{"formula": "shorted metal-ferroelectric-metal structure of Pca2_1 Hf0.5Zr0.5O2(001) with Ti-terminated TiN(111) as top and bottom electrodes", "case": "8 cation planes thick, ordered alloy, rock-salt TiN strained to fit the film, abrupt single-domain model, polarization counted from cubic fluorite, with Nb in place of the metal of the electrode's first plane at its top interface, polarized toward the top interface, at the interface that the polarization points away from", "xc": "r2SCAN+rVV10", "remark": "not checked against measurements", "distance from the film's outermost cations to the electrode's first plane [Å]": 2.80, "buckling of the electrode's first plane [Å]": 0.15, "Bader charge of the nearer half of the electrode [e/nm²]": 5.96, "mean Bader charge of the film's outermost O [e]": -1.40, "greatest height of the film's O beyond its outermost cations [Å]": 1.70}